Compound	Case	Theory	Shortest Ge(adsorbate)-Ru(surface) bond length [Å]	Shortest H(adsorbate)-Ru(surface) bond length [Å]
GeH4 adsorbed on a bare RuAl(110) slab	coverage 1.00 per nm², reacted: split into GeH2 (on Ru) and 2 × H (on Ru), 2 Ge-H bonds opened	r2SCAN+rVV10	2.48	1.76